Calculated properties

r2SCAN + T-matrix and Boltzmann transport predicts that the point defect Cr(C) in zinc blende silicon carbide (charge +1, 3 unpaired electrons, Cr relaxed off the site, like an interstitial beside a vacancy, no free-carrier scattering, 1e20 defects/cm³) (remark: this method missed its lab check on dopants that give free carriers; the defect's scattering is probably a little low; leaves out scattering by the defect's spin or reorientation; may not be converged in the phonon mesh) has a lattice thermal conductivity at room temperature with defect scattering from force-constant changes only of 211 W/(m K).